We ran HSE06-D3(BJ)//r²SCAN+rVV10 on the reaction MoH(C5H5)2* + H2 → MoH2(C5H5)2* + H* (with that H on an atom that held the fragment) on amorphous SiO2 with 4.1 OH per nm², carrying the product of O-H* + MoCp2H2 → O-MoH(C5H5)2* + H2 (1.45 nm² cell) (remark: not checked against measurements; an approximate top, which may be no true saddle; one patch of a glass that a learned potential made; the precursor's own reaction is doubtful; the slab has a lower form) and found that its activation barrier (from the adsorbed state) is 1.23 eV and its transition-state energy (relative to the separated reactants) is 1.07 eV.
When an O atom (neighbours Ga at 1.89 Å (which has 4 O), In at 2.07 Å (5 O), In at 2.14 Å (4 O); 2.32 Å from the defect) at an O vacancy (charge +1; the missing O was bonded to 3 In and 1 Zn; nearest metals Zn at 1.8 Å, In at 2.0 Å, In at 2.3 Å, In at 2.5 Å and Ga at 3.6 Å) in amorphous InGaZnO4 is calculated with HSE06 on r²SCAN geometries (remark: not checked against measurements; a learned potential made the glass; this form is never the stable one in HSE06), the isotropic ¹⁷O hyperfine coupling is -76.0 MHz, the principal ¹⁷O hyperfine value (smallest in size) is -62.0 MHz, the principal ¹⁷O hyperfine value (middle in size) is -62.0 MHz and the principal ¹⁷O hyperfine value (largest in size) is -105 MHz.
When F trapped at a vacancy in Mo in Im-3m (F next to 5 Mo) is calculated with r²SCAN+rVV10 on rescaled r²SCAN geometries (remark: not checked against measurements), the binding energy of interstitial F to the vacancy (positive if they attract, without zero-point energy) is 3.56 eV and the binding energy of interstitial F to the vacancy (positive if they attract, with zero-point energy from r2SCAN) is 3.60 eV.
We ran harmonic transition-state theory on r²SCAN+rVV10//rev-vdW-DF2 on the reaction Ru(C2H5)(Cp)* → Ru(Cp)* + C2H5* on Ru(10-11) (remark: the same calculation in rev-vdW-DF2 missed its lab check on barriers; the barrier may be far too high, as the path may not begin at the reactant's lowest pose) and found that its log10 of the forward rate constant in s⁻¹ (200 °C) is 3.3, its log10 of the forward rate constant in s⁻¹ (300 °C) is 5.0, its log10 of the forward rate constant in s⁻¹ (400 °C) is 6.2 and its log10 of the backward rate constant in s⁻¹ (300 °C, per site at unit coverages) is 1.2.
When amorphous HfO$_{2}$ with an initial OH coverage of 6.7 nm⁻², after substitution of 1.7 OH/nm² by F (cell area 1.20 nm²) is calculated with HSE06//r²SCAN+rVV10 (remark: one patch of a glass that a learned potential made), the highest occupied level of the slab (relative to vacuum) is -6.85 eV and the lowest unoccupied level of the slab (relative to vacuum) is -1.47 eV.
We ran r2SCAN on the Al–vacancy pair (V$_{Si}$–Al$_{Si}$) in diamond cubic Si in No. 227 (spin magnetic moments of 0 and 1 μB in charge states +1 and 0, respectively) (remark: such values missed their lab check) and found that its emission width at 0 K (electron capture at charge +1) is 0.05 eV.
When Ta substituting for Mo at the (112)[1-10] symmetric tilt grain boundary in C11b MoSi2 (2.44 solute atoms per nm²) is calculated with LAK + Landauer transport (remark: the same calculation in r2SCAN missed its lab check on pure metals' clean boundaries; may not be converged; sensitive to the cell, as the crystal has few channels), the specific resistance added to the clean boundary's is 22.6 fΩ m², the specific resistance is 39.0 fΩ m², the mean electron reflection probability is 81.9 % and the Landauer conductance per area is 0.02102 ×10¹⁵ S/m².
When carbon solute at the Σ9 (114)[1$\bar{1}$0] coincidence-site-lattice symmetric tilt boundary in bcc tungsten (0.85 nm² per solute atom) is calculated with r2SCAN (remark: only its sign was checked against measurements), the Rice-Wang change in the work of separation per solute atom (negative if embrittling) (solute left where the cleavage finds it) is 0.31 eV and the change in the work of separation per area (solute left where the cleavage finds it) is 0.06 J/m².